Simulation summary

GFN1-xTB (tight binding) gives B<sub>5</sub>N<sub>4</sub>As [I-4] a hole effective mass (harmonic mean over directions) of 0.807 m_0, an isotropic shear modulus μ (Hill approximation) of 247.8 GPa, a polycrystalline Young's modulus (Hill) of 581.4 GPa, a c<sub>11</sub> of 603.4 GPa and a c<sub>12</sub> of 114.5 GPa. r2SCAN+D3(BJ) predicts that GaIn<sub>3</sub>Se<sub>4</sub> [R3m] (-0.8% uniaxial strain along [11-20]) (remark: without LO-TO splitting) has a top zone-centre optical mode of 264 cm-1. LDA gives ZrHfBa<sub>2</sub>N<sub>4</sub> [I-4] (remark: doubtful: it includes the strain energy of another functional's geometry) a formation energy per atom of -1.5 eV/atom. r2SCAN+D3(BJ) predicts that GaIn<sub>3</sub>Se<sub>2</sub>S<sub>2</sub> [R3m] (+3% uniaxial strain along [11-20]) has an a of 3.879 Å, a c lattice constant of 48.81 Å, a mass per unit volume of 4.891 g/cm3, a nearest-neighbor distance averaged over all atoms of 2.536 Å, a smallest first-neighbour distance of indium of 2.522 Å and a d<sub>max</sub> from In to its first coordination shell of 2.786 Å. OFR2 predicts that Ga<sub>2</sub>AgZr [P4/mmm] has a density of states within about 0.2 eV of the Fermi energy of 0.347 states/eV per atom and a mean carrier speed at the Fermi energy of 6.418 10⁵ m/s. r2SCAN+SOC predicts that CoSc<sub>2</sub> [I4/mcm] has a calculated band-gap energy of 0.0 eV. G0W0+BSE gives ScSeF [C2/m] an E<sub>b</sub> (lowest direct exciton) of 0.339 eV and a n at 589 nm including e–h interaction of 2.544. HSE06 gives Ag<sub>5</sub>Zr [Cmmm] (remark: without LO-TO splitting) a top zone-centre optical mode of 161 cm-1. r²SCAN gives SnMn<sub>2</sub>CdO<sub>6</sub> [R3] (remark: without LO-TO splitting) a top zone-centre optical mode of 603 cm-1. r²SCAN gives GaB<sub>3</sub>AsBi<sub>3</sub> [Cm] an average bond length from Ga to its 4 closest atoms of 2.582 Å and an average bond length from B to its 4 closest atoms of 2.344 Å. TASK gives Sr<sub>2</sub>LiNa<sub>3</sub>O<sub>4</sub> [Cm] (-2% biaxial strain in the (100) plane) a calculated band-gap energy of 5.4 eV. SCAN predicts that CaGeC [P4/nmm] has a formation energy per atom of 0.1 eV/atom. GFN1-xTB (tight binding) gives In<sub>4</sub>AsP<sub>3</sub> [Pm-3m] (-1% uniaxial strain along [110]) a lowest zone-center optical phonon frequency (negative if imaginary) of 31.06 cm-1. SevenNet-l3i5 (machine-learned potential) gives wurtzite CdTe [P63mc] (+1% biaxial strain in the (11-20) plane) an elastic strain energy of 1.152 meV atom⁻¹ and a mean in-plane stress σ<sub>∥</sub> (positive = tensile) of 0.507 GPa. SevenNet-0 (machine-learned potential) predicts that Co2Ni3Ag [P4/mmm] (+0.75% biaxial strain in the (001) plane) (remark: without LO-TO splitting) has a top zone-centre optical mode of 266 cm-1. HSE06 gives RuTi<sub>2</sub> [Cmcm] (remark: doubtful: it includes the strain energy of another functional's geometry) a formation energy per atom of -0.7 eV/atom.